Computed values

a-InGaZnO4 (cooling rate 3 K/ps), O atom (bonded to 1 In, 1 Ga and 2 Zn; 2.96 Å from the defect) at an O vacancy holding two H (charge 0; as two H on metals; the missing O was bonded to 2 In, 1 Ga and 1 Zn; nearest metals Ga at 1.7 Å, Zn at 2.0 Å, In at 2.2 Å, In at 2.6 Å and Zn at 3.3 Å); r²SCAN (remark: such values missed their lab check; a learned potential made the glass); ¹⁷O C_Q -3.87 MHz; asymmetry parameter of the nuclear quadrupole interaction 0.44